{"compound": "ordered Sn0.0625Ge0.0625Si0.875", "space_group": "P-42m", "system": "As atom occupying a Si lattice site (As_Si) (site 5 of 5), 1 out of 28", "method": "PET-OMat-S (machine-learned potential)", "ΔE_sub [eV]": 0.3}
{"compound": "SrAuSi3", "space_group": "I4mm", "system": "(100) surface, 8.9 Å film", "method": "PBE", "remark": "doubtful", "N(E) within ~0.2 eV of EF [states/eV per atom]": 0.239}
{"compound": "(100) ThCu2Si2 surface", "space_group": "P4/nmm", "system": "6.1 Å thick layer", "method": "r2SCAN+SOC", "N(E) within ~0.2 eV of EF [states/eV per atom]": 0.611}
{"compound": "BaSrTi2O6", "space_group": "P4mm", "system": "P substituting for O (site 2 of 4), 1 in 24", "method": "SevenNet-0 (machine-learned potential)", "ΔE_sub [eV]": 6.6}
{"compound": "CdZrSb2", "space_group": "P3m1", "system": "neutral Zr vacancy (V_Zr), 36-site supercell", "method": "PBE", "calculated ε(lowest unoccupied) − ε(highest occupied) [eV]": 0.000}
{"compound": "(100) W2MoSi6 surface", "space_group": "C2/m", "system": "11.7 Å thick layer", "method": "r2SCAN", "N(E) within ~0.2 eV of EF [states/eV per atom]": 0.279}
{"compound": "(001) Pd surface", "space_group": "Fm-3m", "system": "9.7 Å thick layer", "method": "PBEsol", "N(E) within ~0.2 eV of EF [states/eV per atom]": 2.055}
{"compound": "ordered AlP0.75As0.25", "space_group": "Cm", "method": "LDA", "atomic volume [Å^3/atom]": 21}
{"compound": "(100) SrAl4 surface", "space_group": "I4/mmm", "system": "4.4 Å thick layer", "method": "PBE", "N(E) within ~0.2 eV of EF [states/eV per atom]": 0.587}
{"compound": "(010) Ge2N2O surface", "space_group": "Cmc2_1", "system": "11.6 Å thick layer", "method": "HSE06@PBE", "ionization potential (IP) [eV]": 7.5}
{"compound": "Fe3O4", "space_group": "Fd-3m", "method": "PBEsol", "remark": "not the ground state", "N(E) within ~0.4 eV of EF [states/eV per atom]": 0.871, "spin polarization near the Fermi level [%]": -92.57, "maximum site-projected spin moment [μ_B]": 3.358, "experiment": "ordered moment 3.7 μB (powder, for Fe, 298 K, B (octahedral) site, room temperature uncertain)"}
{"compound": "Hf3Nb2C5", "space_group": "C2/m", "system": "N atom occupying a C lattice site (N_C) (site 3 of 3), 1 out of 15", "method": "r2SCAN", "unit cell dimension a [Å]": 5.594, "lattice parameter b [Å]": 3.230, "c lattice constant [Å]": 13.33, "average distance from the dopant site to its 6 nearest neighbors [Å]": 2.317, "volumetric strain based on volume per atom [%]": -0.210}
{"compound": "Tl2O", "space_group": "R-3m", "system": "2D slab, thickness 1 layer", "method": "optB86b-vdW", "ionization potential (IP) [eV]": 5.0}
{"compound": "Sc2TaNbO8", "space_group": "P1", "method": "PBEsol", "D_calc [g/cm3]": 6.332, "avg. NN distance rNN [Å]": 1.989, "unit cell dimension a [Å]": 5.004, "lattice parameter b [Å]": 5.073, "c lattice constant [Å]": 5.148, "mean Ta–neighbor distance (7 nearest neighbors) [Å]": 2.059}
{"compound": "(10-10) TaSiC2 surface", "space_group": "P6_3mc", "system": "13.9 Å thick layer", "method": "vdW-DF-cx", "remark": "doubtful: it includes the strain energy of another functional's geometry", "surface formation energy [J/m²]": 2.0}
{"compound": "Al", "space_group": "Fm-3m", "system": "Cd substituting for Al, 1 in 27", "method": "PBE", "N(E) within ~0.4 eV of EF [states/eV per atom]": 0.396}